First-principles data

Task: estimate the PBEsol ΔSCF on r2SCAN+rVV10 geometries result for a surface Ir atom (bonded to H and 9 Ir; 1.2 Å below the adsorbate-free surface's top heavy atom) beside reacted HCHO (split into CHO (on Ir and O) and H (on Ir)) on Ir(111)-(2×2)-O (θ = 1/4, fcc sites) (adsorbate coverage of 0.98 per nm²) (remark: other products may be lower).
Answer: Ir 4f7/2 core-electron binding energy (CEBE) from E_F on a scale anchored to one measured line 60.65 eV and Ir 4f7/2 chemical shift referenced to the substrate's own Ir 4f7/2 line -0.16 eV